{"formula": "an α-In2Se3-type monolayer of Ga2S3", "case": "in a form with sixfold metals and the middle anion moved along a lattice vector, on its own relaxed lattice", "xc": "LDA", "remark": "not checked against measurements", "energy relative to the polar phase [meV per 5-atom cell]": 118.28}
{"formula": "α-In₂Se₃-structured In₂S₃ single layer", "case": "at -2% biaxial strain, in a form that is polar, but stacked as AbBaC, on the polar form's lattice", "xc": "LDA", "remark": "not checked against measurements", "energy relative to the polar phase [meV per 5-atom cell]": 10.62}
{"formula": "single-layer In₂Se₃ (α-In₂Se₃ prototype)", "case": "at -2% biaxial strain, in a form with sixfold metals and the middle anion moved towards a lower metal, on the polar form's lattice", "xc": "LDA", "remark": "not checked against measurements", "energy relative to the polar phase [meV per 5-atom cell]": -69.30}
{"formula": "α-In₂Se₃-structured Ga₂Se₃ single layer", "case": "lowest form kept from a search in a 1×2 cell, on the polar form's lattice, space group Pm", "xc": "r²SCAN+rVV10", "remark": "not checked against measurements; only roughly relaxed, and may have returned to the polar or another known form", "energy relative to the polar phase [meV per 5-atom cell]": 7.00, "magnitude of the electrostatic potential step across it [V]": 1.120, "thickness between the outermost atomic planes [angstrom]": 7.22}